With PET-OMAD-S+D3(BJ) (machine-learned potential), we obtain for HfSnS4 (C2/c) (remark: without LO-TO splitting) a top zone-centre optical mode of 339 cm⁻¹.
Calculations on triclinic Pd$_{8}$SnAs$_{2}$ (P$\bar{1}$) with DFT-PBEsol (remark: without LO-TO splitting) yield a top zone-centre optical mode of 247 cm⁻¹.